Calculated properties

Formula  Symmetry  Functional  Lowest zone-centre optic mode frequency (negative when imaginary) [1/cm]
Cs2TiWN4  I-4, No. 82  MACE-MPA-0 (machine-learned potential)  37.88